First-principles data

Calculations on pseudomorphic Nb on Ir(110) with PBEsol (remark: the same calculation in r2SCAN+rVV10 missed its lab check on wetting; the program warned about an electronic state) yield a binding energy per atom of the first monolayer relative to free atoms (positive = bound) of 8.81 eV.